Calculated properties

## 3C-SiC [F-43m], B on C's site next to B on C's site, 3C polytype, charge +1, spin 1/2, about Cs symmetry, nucleus: C with 4 Si at 1.84 to 1.91 Å, 3.14 Å from the atom with the most spin
PBEsol on HSE06 geometries results
remark: probably depends on the cell's size
¹³C Fermi contact term a: 2.79 MHz
dipolar ¹³C hyperfine coupling constant T (A∥ = a_iso + 2T): 3.85 MHz
atomic spin population (Voronoi partitioning): 0.034 electrons

## cubic C [Fd-3m], Ge_C–v_C pair, charge -1, spin 1/2, about C2h symmetry, nucleus: C with 4 C at 1.54 to 1.56 Å, 2.46 Å from the atom with the most spin, mean of 4 alike
HSE06 results
¹³C Fermi contact term a: 8.63 MHz
dipolar ¹³C hyperfine coupling constant T (A∥ = a_iso + 2T): 1.69 MHz
atomic spin population (Voronoi partitioning): 0.012 electrons
s-orbital spin population in the atom's PAW sphere: 0.001 electrons
p contribution to the site's PAW-sphere spin magnetisation: 0.008 electrons